crystal  case  functional  remark  mean cation Bader charge QB in cation layer 7 from the positively polarised surface [e]  mean cation Bader charge QB in cation layer 8 from the positively polarised surface [e]
vacuum-separated HfO2 (101) slab containing 8 cation planes and constructed from the non-centrosymmetric orthorhombic structure (space group Pca2_1)  polarization axis c, +1.5% applied biaxial strain, adsorbate-free  r²SCAN+rVV10  not checked against measurements; it may have no barrier to the lower form; only metastable  2.65  2.58